Q: What does binary-encounter-Bethe (BEB) theory on G0W0 levels//ωB97X-D3(BJ) give for gaseous LaCl3(NCMe) (name: (acetonitrile)trichlorolanthanum) (remark: not checked against measurements)?
A: The electron-impact TICS at 100 eV is 21.7 Å², the electron-impact TICS at 200 eV is 16.7 Å², the electron-impact TICS at 500 eV is 9.59 Å² and the electron-impact TICS at 1000 eV is 5.75 Å².